Calculated properties

HfO₂/SiO₂/Si(110), Si dangling bond (backed by three Si, a centre of the Pb family) (charge -1; 0.6 Å into the Si from the Si/SiO2 interface at the channel's lower face; nearest its centre are Si at 0.0 Å, Si at 2.3 Å and Si at 2.3 Å) in a stack
functional: PBEsol on HSE06 geometries
remark: atoms' shifts narrowly missed their lab check; one small model of the interface
initial-state Si 2p binding-energy shift caused by the defect (one atom 3.9 Å from the defect's centre): -0.24 eV
initial-state O 1s binding-energy shift caused by the defect (one atom 4.0 Å from the defect's centre): -0.28 eV
initial-state Si 2p binding-energy shift caused by the defect (one atom 4.0 Å from the defect's centre): -0.33 eV

interstitial O in amorphous Ga-Zn-O with an Ga/Zn atomic ratio of 1/1, at a site where it rests at charge 0 as a peroxide ion, with O bonded to Zn at 1.99 Å, Ga at 2.01 Å, and O bonded to Ga at 1.89 Å
functional: HISS
remark: a learned potential made the glass; not checked against measurements, and a related check on crystals missed; one site in one model; includes a lasting rearrangement of the glass
transition level below conduction band (0/-2): 1.67 eV
transition level above valence band (0/-2): 2.19 eV

AlCl3 adsorbed on bare monoclinic ZrO2(001), coverage 0.93 per nm², intact
functional: r2SCAN+rVV10
remark: not checked against measurements; the surface is metastable, as it has a lower form; at best metastable, as a reacted form is lower in r2SCAN+rVV10
adsorption energy (against half a free Al2Cl6 molecule): -2.94 eV

amorphous In-Ga-Zn oxide (In:Ga:Zn = 1:2:1), Ga atom (bonded to 4 O; 3.41 Å from the defect) at an O vacancy holding one H (charge +1; as H on metal; the missing O was bonded to 1 In and 2 Ga; nearest metals Ga at 1.8 Å, In at 1.9 Å, Ga at 2.2 Å, Ga at 3.6 Å and Ga at 3.7 Å)
functional: r2SCAN
remark: such values missed their lab check; a learned potential made the glass; includes a lasting rearrangement of the glass
quadrupole coupling C_Q of ⁷¹Ga: 16.8 MHz
field-gradient asymmetry η: 0.43